DFT results

* gas-phase ion-pair formation e⁻ + AlMe2(iPr) → AlMe(iPr)⁺ + CH3⁻ + e⁻: ωB97M-V//ωB97X-D3(BJ) (remark: not checked against measurements) thermodynamic energy threshold E_thr at 0 K 9.47 eV
* β-MoB, (110)-oriented single crystal, current direction [001], completely diffuse boundary scattering at the surfaces: r2SCAN + a Boltzmann size-effect model (remark: not checked against measurements; its bulk resistivity comes from a calculation that missed its lab check) electrical resistivity at T = 295 K for a square cross-section interconnect line with 5 nm width 21.8 μΩ cm, electrical resistivity at T = 295 K for a square cross-section interconnect line with 10 nm width 15.9 μΩ cm, electrical resistivity at T = 295 K for a square cross-section interconnect line with 20 nm width 12.9 μΩ cm
* gaseous NbCl4, name: niobium tetrachloride: binary-encounter-Bethe (BEB) theory on Hartree-Fock orbitals with an ωB97M-V threshold (remark: not checked against measurements; Hartree-Fock's electronic state may differ from DFT's) peak electron-impact TICS 15.5 Å², electron energy at the peak of the ionisation cross section 73 eV
* the gas-phase dissociative electron attachment e⁻ + MoO2MeCl → MoO2Me + Cl⁻: ωB97M-V//ωB97X-D3(BJ) (remark: not checked against measurements) thermodynamic energy threshold E_thr at 0 K 0.87 eV
* aqueous conversion of [WO2(C2H4O2)2(OH)2] (octahedral, singlet, ligand bound by 2 carboxyl O, protonated at carboxyl O ×2) to [WO(C2H3O2)(C2H4O2)(OH)3] (octahedral, singlet, ligand bound by 2 carboxyl O, protonated at carboxyl O), balanced by liquid water; ligand, in any protonation state: acetate: ωB97M-V/SMD//B3LYP-D4 with 12 explicit outer waters and a learned potential's vibrations (remark: not checked against measurements; unsure by about 10 kJ/mol) standard-state Gibbs free energy change (25 °C) 26.0 kJ mol⁻¹
* amorphous In-Ga-Zn oxide (In:Ga:Zn = 1:3:2), O atom (bonded to 2 Ga and 1 Zn; 3.35 Å from the defect) at an O vacancy (charge +2; the missing O was bonded to 1 In, 1 Ga and 1 Zn; nearest metals Zn at 2.4 Å, In at 2.9 Å, Ga at 3.2 Å, Ga at 3.3 Å and Ga at 3.4 Å): DFT-r2SCAN (remark: such values missed their lab check; a learned potential made the glass) electric quadrupole coupling constant C_Q of the O-17 nucleus 6.56 MHz, quadrupolar asymmetry parameter η_Q 0.29
* reaction IrH(PF3)4(g) + SiH3CH3(g) → IrSi(s) + 4 PF3(g) + 3/2 H2(g) + CH4(g): CCSD(T) with measured sublimation enthalpies and rev-vdW-DF2's formation energy of the solid ΔH(298 K) of reaction 0.77 eV
* zinc-blende SiGe, Si vacancy next to Ge-site B (VSi–BGe), chemically ordered alloy, total spin moment of 2 μ_B in the -1 charge state and 1 μ_B in the -2 charge state: DFT-HSE06 (remark: the spin is unsure; the pair isn't bound at some charges; such values missed their lab check) relaxation energy in charge state -1, from the equilibrium geometry of charge state -2 0.17 eV, Huang–Rhys S of the final charge state -1 after a vertical transition at the geometry of charge state -2 12, effective harmonic phonon energy of the q = -1 potential energy curve in the -1/-2 configuration coordinate diagram 14 meV, relaxation energy in charge state -2, from the equilibrium geometry of charge state -1 0.15 eV, Huang–Rhys S of the final charge state -2 after a vertical transition at the geometry of charge state -1 11, effective harmonic phonon energy of the q = -2 potential energy curve in the -1/-2 configuration coordinate diagram 13 meV
* 0.25 ML O(fcc)/Ir(111)-(2×2), surface O atom (bonded to Ir, and to C and Al of the adsorbate; 0.9 Å above the adsorbate-free surface's top heavy atom) beside reacted AlEt3 (split into C4H10Al (on Ir and O) and C2H5 (on O)), adsorbed at an areal density of 0.98/nm²: r2SCAN ΔSCF on r2SCAN+rVV10 geometries (remark: its lab check passed, but had no case like this; other products may be lower) O 1s binding energy (referenced to the Fermi level, calibrated to one measured line) 531.05 eV
* Ga1 In1 O4 Zn1 [P2/m], Ga-site Pt (PtGa), Ga and Zn ordered in rows, charge 0, spin 1/2, about Cs symmetry, nucleus: O with 1 Ga at 1.83 Å, 1 Zn at 2.01 Å and 1 Pt at 2.02 Å, 2.02 Å from the atom with the most spin, mean of 2 alike: DD-PBE0 on HSE06 geometries isotropic hyperfine interaction with the oxygen-17 nucleus -4.35 MHz, anisotropic part b of the ¹⁷O hyperfine interaction (A∥ = a_iso + 2b) -7.92 MHz, ¹⁷O nuclear quadrupole coupling e²Qq/h 5.99 MHz, spin-up minus spin-down electron count in the atom's Voronoi cell 0.045 electrons
* W [Im3̄m], freestanding nanowire (growth direction [100], diameter 1.27 nm), 25 atoms per period: DFT-r2SCAN fraction of bulk bonds broken in the ideal cut (bond cutoff 3.3 Å) 22 %, fraction of undercoordinated atoms in the ideal bulk-cut structure 64 %
* an extra Sr atom in organosilicate glass (SiCOH) with two methyl groups to three Si, Fermi level at mid-gap: DD-PBE0 on r2SCAN geometries (remark: not checked against measurements; the glass is a bond-switching model) energetically favoured charge state 2 e
* gaseous IrOF2, name: difluorooxoiridium: ωB97X-D3(BJ) harmonic vibrational frequency of mode 1 of 6 (ascending order) 159 cm⁻¹, harmonic vibrational frequency of mode 2 of 6 (ascending order) 202 cm⁻¹, harmonic vibrational frequency of mode 3 of 6 (ascending order) 207 cm⁻¹, harmonic vibrational frequency of mode 4 of 6 (ascending order) 680 cm⁻¹, harmonic vibrational frequency of mode 5 of 6 (ascending order) 682 cm⁻¹, harmonic vibrational frequency of mode 6 of 6 (ascending order) 1098 cm⁻¹
* gas-phase reaction CoCl3 → CoCl2 + Cl: ωB97M-V//PBE0-D3(BJ) BDE_298 156.4 kJ mol⁻¹, free energy change ΔG for the reaction at 298 K, 1 bar 123 kJ mol⁻¹, free energy change ΔG for the reaction at 500 K, 1 bar 100 kJ mol⁻¹, free energy change ΔG for the reaction at 700 K, 1 bar 77 kJ mol⁻¹
* Ta [Im3̄m], freestanding 0.67 nm thick membrane with (111) surface orientation, made, 7 ML thick: DFT-r2SCAN (remark: not checked against measurements; magnetic here, unlike the bulk, perhaps spuriously) energy ΔE above the bulk crystalline phase (T = 0 K) 1.003 eV/atom, surface excess energy based on nominal area at 0 K 2.97 J/m^2
* In1 P1 [F4̄3m], [221] tensile deformation with full transverse and shear relaxation: HSE06 on r2SCAN geometries (remark: on a coarse k-mesh that may miss the band edges) band gap at the r2SCAN maximum stress 0.50 eV